amorphous SiO2 surface model (OH coverage = 4.1 nm⁻²), band of the symmetric C-H stretch of CH3 bonded to C (one mode per cell) at the reacting site before the step O-H* + O-Ru(EtCp)* → (O)2Ru* + EtCpH (earlier: Ru(EtCp)(dmpd) binds at O-H and loses dmpd as Hdmpd; dmpd = 2,4-dimethylpentadienyl), 1.5 nm² cell | PBEsol (remark: such values missed their lab check in r2SCAN+rVV10; one small patch, and a learned potential made the glass) | harmonic vibrational frequency 2951 1/cm